Q: What does PBE0 give for GdYO3 in P3m1?
A: The net magnetic moment is 1.40 μB/atom.

Q: What does DFT (PBE) give for LaGdGe2Sn2 in I-4m2 (1:1 superlattice)?
A: The net magnetic moment is 1.17 μB/atom.

Q: What does DFT (PBEsol) give for AlZnFe2Co4 in P4/mmm (2:2 superlattice)?
A: The net magnetic moment is 1.19 μB/atom.

Task: estimate the SCAN result for TiVO4 in Pnc2.
Answer: net magnetic moment 0.17 μB/atom

Task: estimate the PBE+D3(BJ) result for a nanosheet of VAsBr.
Answer: net magnetic moment 0.32 μB/atom

Task: estimate the LAK result for Mn2Fe2Pt2CoNi in Pm (1:1 superlattice).
Answer: net magnetic moment 2.01 μB/atom

Q: What does SCAN give for TiWV2O8 in P2 (1:1 superlattice)?
A: The net magnetic moment is 0.33 μB/atom.

Task: estimate the LAK result for NiPt2 in Fm-3m.
Answer: net magnetic moment 0.73 μB/atom